Compound	Symmetry	System	Theory	Remark	Result
hafnium oxide HfO2	Pca2_1	substitutional Sc impurity at the Hf site complexed with a substitutional Al impurity at the Hf site, charge -1, spin 1/2, about C1 symmetry, nucleus: Hf with 7 O at 2.05 to 2.25 Å, 3.61 Å from the atom with the most spin	hybrid DFT (HSE06)	this charge is never the stable one; the electron may be partly the host's own	net spin on the atom (in its Voronoi cell) -0.001 electrons; net d spin on the atom (in its PAW sphere) -0.001 electrons
zinc-blende SiC	-	substitutional Ag impurity at the Si site, 3C polytype, charge 0, spin 3/2, about Td symmetry, nucleus: Ag with 4 C at 2.14 Å, part of the defect and with the most spin	DD-PBE0 on HSE06 geometries	-	net spin on the atom (in its Voronoi cell) 0.456 electrons
monoclinic Ga2O3	-	substitutional S impurity at the O site complexed with a substitutional N impurity at the O site, charge 0, spin 1/2, on the O site with 3 Ga at a mean 1.91 Å and the O site with 3 Ga at a mean 1.87 Å, about C1 symmetry, nucleus: S with 3 Ga at 2.19 to 2.28 Å, part of the defect, 3.21 Å from the atom with the most spin	r2SCAN on HSE06 geometries	this charge is never the stable one	net spin on the atom (in its Voronoi cell) 0.027 electrons
hexagonal La2O3	P-3m1	substitutional Y impurity at the La site complexed with a substitutional Al impurity at the La site, charge -1, spin 1/2, about Cs symmetry, nucleus: La with 7 O at 2.34 to 2.74 Å, 3.98 Å from the atom with the most spin, mean of 2 alike	hybrid DFT (HSE06)	-	net spin on the atom (in its Voronoi cell) 0.005 electrons; net d spin on the atom (in its PAW sphere) 0.003 electrons; net f spin on the atom (in its PAW sphere) 0.002 electrons
Ge	-	substitutional Si complexed with substitutional N, at the measured lattice, charge 0, spin 1/2, about Cs symmetry, nucleus: Ge with 4 Ge at 2.44 to 2.45 Å, 2.44 Å from the atom with the most spin	DD-PBE0 on HSE06 geometries	-	net spin on the atom (in its Voronoi cell) 0.040 electrons
ordered Hf0.5Zr0.5O2	Pc	substitutional Ti impurity at the Hf site complexed with a substitutional Sr impurity at the Hf site, polar orthorhombic phase, Hf and Zr in alternate (001) planes, charge -1, spin 1/2, about C1 symmetry, nucleus: Sr with 8 O at 2.33 to 3.02 Å, part of the defect, 2.33 Å from the atom with the most spin	PBEsol on HSE06 geometries	this charge is never the stable one	net spin on the atom (in its Voronoi cell) 0.021 electrons
corundum (Al2O3)	-	O self-interstitial complexed with a substitutional La impurity at the Al site, charge -1, spin 1/2, about C1 symmetry, nucleus: La with 10 O at 2.16 to 2.97 Å, part of the defect, 2.44 Å from the atom with the most spin	r2SCAN on HSE06 geometries	this charge is never the stable one	net spin on the atom (in its Voronoi cell) 0.005 electrons
HfSiO4	I41/amd	F on O's site next to a vacancy of O, charge -2, spin 1/2, about Cs symmetry, nucleus: F with 2 Hf at 2.06 to 2.23 Å, part of the defect, 4.36 Å from the atom with the most spin	r2SCAN on HSE06 geometries	-	net spin on the atom (in its Voronoi cell) -0.001 electrons
monoclinic ZrO2	-	substitutional Ta impurity at the Zr site complexed with a substitutional Ga impurity at the Zr site, charge -1, spin 1/2, about C1 symmetry, nucleus: Zr with 7 O at 2.06 to 2.33 Å, 3.27 Å from the atom with the most spin	PBEsol on HSE06 geometries	-	net spin on the atom (in its Voronoi cell) 0.086 electrons
aluminum nitride AlN	-	H in an interstitial position complexed with a substitutional Zr impurity at the Al site, charge +1, spin 1/2, about Cs symmetry, nucleus: Al with 4 N at 1.88 to 1.90 Å, 3.92 Å from the atom with the most spin, mean of 2 alike	PBEsol on HSE06 geometries	this charge is never the stable one	net spin on the atom (in its Voronoi cell) 0.014 electrons
Si	-	substitutional S complexed with substitutional Au, charge 0, spin 1/2, about Cs symmetry, nucleus: Si with 3 Si at 2.32 to 2.34 Å and 1 Au at 2.35 Å, 2.35 Å from the atom with the most spin	r2SCAN on HSE06 geometries	-	net spin on the atom (in its Voronoi cell) 0.007 electrons
beta-Si3N4	-	substitutional Tc impurity at the Si site, charge -2, spin 1/2, about C1 symmetry, nucleus: Si with 4 N at 1.65 to 1.77 Å, 3.06 Å from the atom with the most spin	hybrid DFT (HSE06)	-	net spin on the atom (in its Voronoi cell) 0.015 electrons; net s spin on the atom (in its PAW sphere) 0.004 electrons; net p spin on the atom (in its PAW sphere) 0.004 electrons; net d spin on the atom (in its PAW sphere) 0.003 electrons
zinc-blende GaAs	F-43m	Sn on Ga's site next to a vacancy of As, charge +1, spin 1/2, about Cs symmetry, nucleus: Ga with 4 As at 2.45 to 2.46 Å, 7.85 Å from the atom with the most spin	PBEsol on HSE06 geometries	this charge is never the stable one	net spin on the atom (in its Voronoi cell) 0.026 electrons
cubic diamond (C)	-	substitutional Tc, charge 0, spin 1/2, about D2d symmetry, nucleus: C with 4 C at 1.50 to 1.56 Å, 2.59 Å from the atom with the most spin, mean of 8 alike	r2SCAN on HSE06 geometries	-	net spin on the atom (in its Voronoi cell) 0.007 electrons
indium phosphide InP	-	substitutional O impurity at the P site complexed with a substitutional N impurity at the P site, charge 0, spin 1/2, about Cs symmetry, nucleus: P with 4 In at 2.56 Å, 6.55 Å from the atom with the most spin, mean of 2 alike	PBEsol on HSE06 geometries	-	net spin on the atom (in its Voronoi cell) 0.013 electrons
low quartz (SiO2)	-	K in an interstitial position complexed with a substitutional C impurity at the O site, charge 0, spin 1/2, about C1 symmetry, nucleus: Si with 3 O at 1.61 to 1.65 Å and 1 C at 1.84 Å, part of the defect, 1.84 Å from the atom with the most spin	DD-PBE0 on HSE06 geometries	-	net spin on the atom (in its Voronoi cell) 0.021 electrons
zinc-blende SiGe	F-43m	Cd on Si's site, an ordered alloy, charge 0, spin 1, about C3v symmetry, nucleus: Cd with 4 Ge at 2.50 to 2.60 Å, part of the defect, 2.6 Å from the atom with the most spin	DD-PBE0 on HSE06 geometries	the ground state is unsure; probably depends on the cell's size	net spin on the atom (in its Voronoi cell) 0.172 electrons
cubic Y2O3	Ia-3	substitutional Sb impurity at the Y site, charge -3, spin 1/2, on the Y site with 6 O at a mean 2.28 Å, about C2 symmetry, nucleus: Y with 6 O at 2.19 to 2.35 Å, 5.85 Å from the atom with the most spin, mean of 2 alike	PBEsol on HSE06 geometries	this charge is never the stable one	net spin on the atom (in its Voronoi cell) 0.004 electrons
rutile SnO2	P4_2/mnm	substitutional Hg impurity at the Sn site, charge +1, spin 1/2, about C2h symmetry, nucleus: Sn with 6 O at 2.03 to 2.07 Å, 2.04 Å from the atom with the most spin, mean of 2 alike	hybrid DFT (HSE06)	-	net spin on the atom (in its Voronoi cell) -0.001 electrons; net s spin on the atom (in its PAW sphere) -0.003 electrons; net p spin on the atom (in its PAW sphere) -0.002 electrons; net d spin on the atom (in its PAW sphere) 0.004 electrons; net f spin on the atom (in its PAW sphere) 0.001 electrons